We ran PBEsol on PbGe5Si2 in P3m1 (remark: without LO-TO splitting) and found that its ω_max(Γ) is 450 1/cm.